[r2SCAN-D4//ωB97X-D3(BJ)] gas-phase insertion MoCp2Cl2 + SiH2 → Mo(SiH2Cl)Cp2Cl (remark: the same calculation in ωB97M-V missed its lab check on transition metals' reaction enthalpies): reaction enthalpy at 298 K = -343.1 kJ/mol
[r2SCAN+rVV10] Mo(110) with one threefold-site O atom per two top-layer Mo atoms (2×1 periodicity), C atom (in C3H7O; bonded to 3 H and C; one of 2 alike) of reacted Ti(OiPr)4 (split into C9H21O3Ti (on Mo and O) and C3H7O (on Mo)), 0.55 nm⁻² coverage (remark: other products may be lower): bond length C-H = 1.09 Å, bond length C-C = 1.51 Å, height above the adsorbate-free surface's top heavy atom = 2.2 Å
[HSE06-D3(BJ)//r2SCAN+rVV10] a-SiO2 surface with OH coverage of 4.1 nm⁻², etch step (*O)SiF3 + HF(g) + iPrOH(g) → *OH + CH3(CH(CH3)(OH))(g) + SiF4(g) (HF breaking the last Si-O back bond, with iPrOH as the proton's relay; once the site has reacted with 2 HF), Si site with initial Si-F bond lengths of 1.56, 1.57 and 1.57 Å and Si-O of 1.60 Å, cleavage of the 1.60 Å bond, 1.45 nm² surface cell (remark: one patch of a glass that a learned potential made; one site of one small amorphous model; the surface is metastable, as it has a lower form): theoretical gap of the thin slab with its surface states (before the step) = 7.52 eV, highest occupied level of the slab (before the step, relative to vacuum) = -9.15 eV, lowest unoccupied level of the slab (before the step, relative to vacuum) = -1.63 eV, theoretical gap of the thin slab with its surface states (after the step, with any gaseous product gone) = 7.55 eV, highest occupied level of the slab (after the step, with any gaseous product gone, relative to vacuum) = -9.04 eV, lowest unoccupied level of the slab (after the step, with any gaseous product gone, relative to vacuum) = -1.48 eV
[r²SCAN] amorphous indium gallium zinc oxide with an atomic ratio of In:Ga:Zn = 3:2:1, O atom (bonded to 3 In; 3.10 Å from the defect) at an O vacancy holding one H (charge -1; as H on metal; the missing O was bonded to 2 In and 2 Ga; nearest metals Ga at 1.7 Å, Ga at 1.9 Å, In at 2.9 Å, In at 3.4 Å and In at 3.4 Å) (remark: such values missed their lab check; a learned potential made the glass; it may ionize in a larger cell; metals trap two of the electrons, and in HSE06 such forms are almost never as stable as charge +1; includes a lasting rearrangement of the glass): quadrupole coupling C_Q of ¹⁷O = 4.72 MHz, field-gradient asymmetry η = 0.49
[r2SCAN with half a core hole] amorphous indium-zinc oxide (1:5 In:Zn), O atom (neighbours Zn at 1.84 Å (which has 3 O), Zn at 1.96 Å (4 O), Zn at 1.99 Å (3 O), Zn at 2.03 Å (4 O); 1.88 Å from the defect) at an O vacancy (charge 0; the missing O was bonded to 1 In and 4 Zn; nearest metals Zn at 1.7 Å, Zn at 1.7 Å, In at 2.3 Å, Zn at 2.3 Å and Zn at 2.4 Å) (remark: such values missed their lab check; a learned potential made the glass; it may ionize in a larger cell): shift of the onset of the O K-edge absorption (relative to the same atom without the defect) = -0.25 eV, shift of the centroid of the O K-edge absorption (relative to the same atom without the defect) = 0.26 eV
[HSE06] beta-Si3N4 in P63/m, interstitial Ir, charge +2, spin 1/2, about Ci symmetry, nucleus: Si with 4 N at 1.70 to 1.78 Å, 2.84 Å from the atom with the most spin, mean of 2 alike (remark: the isotropic part lacks core polarization): isotropic ²⁹Si hyperfine coupling a = 2.70 MHz, axial ²⁹Si hyperfine coupling b (A∥ = a + 2b) = -0.56 MHz
[binary-encounter-Bethe (BEB) theory on Hartree-Fock orbitals with an ωB97M-V threshold] gaseous V(SiMe3)Cl3, name: trichloro(trimethylsilyl)vanadium (remark: not checked against measurements): electron-impact ionization rate coefficient (Maxwellian electrons, kT = 2 eV) = 3.9e-16 m³/s, electron-impact ionization rate coefficient (Maxwellian electrons, kT = 3 eV) = 3.6e-15 m³/s, electron-impact ionization rate coefficient (Maxwellian electrons, kT = 5 eV) = 2.7e-14 m³/s, electron-impact ionization rate coefficient (Maxwellian electrons, kT = 10 eV) = 1.5e-13 m³/s
[r²SCAN] amorphous indium-zinc oxide (1:2 In:Zn), O atom (bonded to 1 In and 3 Zn; 3.23 Å from the defect) at an O vacancy holding one H (charge -1; as H on metal; the missing O was bonded to 1 In and 3 Zn; nearest metals Zn at 1.9 Å, Zn at 2.1 Å, In at 2.3 Å, Zn at 2.4 Å and Zn at 2.8 Å) (remark: not checked against measurements; a learned potential made the glass; it may ionize in a larger cell; metals trap two of the electrons, and in HSE06 such forms are almost never as stable as charge +1; without the cell's charged background, about 0.2 eV higher per unit of positive charge; with the core hole its sign may differ): initial-state O 1s binding-energy shift (relative to its element's mean in the defect-free film) = 0.51 eV, initial-state O 1s binding-energy shift (relative to the same atom without the defect) = -0.16 eV
[r2SCAN+rVV10] OH/H2O-terminated AlN(0001) (3:1, one adsorbate on each top Al atom), surface O atom (bonded to 2 H and Al; donating an H bond to Cl, donating an H bond to O; level with the adsorbate-free surface's top heavy atom) beside intact adsorbed BCl3, 1.00 nm⁻² coverage (remark: the slab has an unscreened polarization field; the surface is metastable, as it has a lower form; a bond of the surface opens): shortest bond length O-H = 0.99 Å, longest bond length O-H = 1.03 Å, bond length O-Al = 1.81 Å, hydrogen-bond length from H to its acceptor (donated to O) = 1.53 Å, hydrogen-bond length from H to its acceptor (donated to Cl) = 2.00 Å
[harmonic transition-state theory on optB88-vdW//rev-vdW-DF2] the reaction Ru(EtCp)(dmpd)* → Ru(dmpd)* + (EtCp)* on Ru(10-15) precovered with 5.9 CO per nm², 1.69 nm² cell, dmpd: 2,4-dimethylpentadienyl (remark: the same calculation in rev-vdW-DF2 missed its lab check on clean surfaces' barriers; any barrier to entering the layer is left out; no saddle was found on the path; may be too fast, as any rise to the separated fragments isn't counted): log10 of the reaction probability per collision from the gas (300 °C, if the layer doesn't block it) = 0.0
[ωB97M-V/C-PCM//B3LYP-D4] oxidation of the Si–H bond in SiH2(OH)-H by HO2⁻ in water, 3 additional explicit water molecules, 1 M etchant, stepwise oxidation (remark: this method missed its lab check; the change with temperature is unreliable): log10 of the Eyring rate per bond in s⁻¹ (80 °C, 1 mol/L of etchant) = 3.6
[CCSD(T)//ωB97X-D3(BJ)] gas-phase dissociative ionization e⁻ + Co(NH2)(chd) → Co(NH2) + chd⁺ + 2 e⁻, chd: 1,3-cyclohexadiene (remark: not checked against measurements; a ground state's spin is unsure; spin-contaminated): thermochemical threshold energy at 0 K = 10.44 eV
[r²SCAN] amorphous In-Ga-Zn oxide (In:Ga:Zn = 5:1:3), In atom (bonded to 6 O; 2.62 Å from the defect) at interstitial H (charge +1; as a hydroxyl; nearest metals Ga at 2.5 Å, In at 2.6 Å, In at 2.6 Å, In at 2.9 Å and In at 3.1 Å) (remark: such values missed their lab check, which had only other elements; a learned potential made the glass): quadrupole coupling C_Q of ¹¹⁵In = -179 MHz, field-gradient asymmetry η = 0.81
[PBEsol on HSE06 geometries] ZrSiO4 in I41/amd, Y on Zr's site next to interstitial H, charge -1, spin 1/2, about C1 symmetry, nucleus: O with 1 Si at 1.61 Å and 2 Zr at 2.18 to 2.20 Å, 2.2 Å from the atom with the most spin (remark: this charge is never the stable one): isotropic ¹⁷O hyperfine coupling a = 5.88 MHz, axial ¹⁷O hyperfine coupling b (A∥ = a + 2b) = -0.88 MHz, net spin on the atom (in its Voronoi cell) = 0.033 electrons
[r²SCAN] ZnO, complex formed by Ag substituting for Zn and Al substituting for Zn (Ag_Zn–Al_Zn), charge 0, C1 symmetry, local vibrational mode: the 7th highest of 8, in a phonon gap: share of the mode's kinetic energy (on the defect's Al) = 0.30, share of the mode's kinetic energy (on an O 1.80 Å from the defect's Al) = 0.14, share of the mode's kinetic energy (on an O 1.79 Å from the defect's Al, the higher in share of 2 such) = 0.10, share of the mode's kinetic energy (on a nearby Zn) = 0.07, share of the mode's kinetic energy (on an O 1.79 Å from the defect's Al, the lower in share of 2 such) = 0.06, share of the mode's kinetic energy (on an O 1.75 Å from the defect's Al) = 0.03
[r²SCAN] Si, complex formed by Al on a lattice site and Fe at an interstitial site (Al_Si–Fe_i), charge +1, Cs symmetry, atom: the defect's Al, with 4 Si and 1 Fe as neighbours: single-atom (Einstein) wavenumber (stiffest axis, with all other atoms held) = 413 cm-1, single-atom (Einstein) wavenumber (middle axis, with all other atoms held) = 288 cm-1, single-atom (Einstein) wavenumber (softest axis, with all other atoms held) = 266 cm-1, single-atom (Einstein) wavenumber (stiffest axis, with all other atoms held, 64-site cell, one k-point) = 416 cm-1